First-principles data

* ordered Cu2Sn0.5Si0.5S3 (space group Cm): MACE-MPA-0 (machine-learned potential) formation energy from the elements -0.38 eV atom⁻¹
* Rb2Na2MgZn3As4 (space group Fmm2), at 1.5 GPa: hybrid DFT (HSE06) (remark: without LO-TO splitting) ω_max(Γ) 310 cm-1
* Ba3MoO6 (space group C2/m), +0.75% isotropic strain within the (001) plane: DFT (r2SCAN) average volume per atom 17.0 Å³/atom
* ZrVAs2 (space group P63mc), using the ZrTiAs2 cell parameters: PBEsol+DMFT largest long-lived d-shell local moment in the paramagnetic state 2.032 Bohr magnetons, maximum short-time (τ = 0) d-shell moment 2.584 Bohr magnetons
* Rh2AgGe (space group P4/mmm): DFT (r2SCAN) lowest optical-branch frequency at the BZ center (negative for an imaginary mode) 49.87 cm-1
* Ti4NbMo3C4 (space group R3m): BEEF-vdW formation energy from the elements -0.43 eV atom⁻¹
* ordered In0.5Al0.25Ga0.25P0.5Sb0.5 (space group Cm): hybrid DFT (HSE06) length of lattice vector a 14.15 Å, lattice parameter b 4.236 Å, c-axis lattice parameter 7.354 Å, calculated density 4.834 g/cm3, average nearest-neighbour interatomic distance 2.506 Å, β (conventional cell) 100.0 deg
* GaAl5Sb6 (space group C222): PET-OMAD-S (machine-learned potential) polycrystalline shear modulus in the Voigt-Reuss-Hill approximation 28.98 GPa, Hill-averaged Young's modulus 72.19 GPa, ν (Hill average) 0.246, HV (empirical estimate) 4.376 GPa, longitudinal acoustic velocity (polycrystalline average) 4.391 km/s, transverse acoustic velocity vT in polycrystalline form 2.550 km/s